compound	space group	system	method	electronic density of states near the Fermi level (within about 0.2 eV) [states/eV per atom]	⟨vF⟩ [10⁵ m/s]
TiMoN₂	P6̄m2	at a pressure of 3 GPa	DFT-PBE	0.341	2.053
B2 RuAl	Pm-3m	at 4 GPa	revPBE	0.780	5.633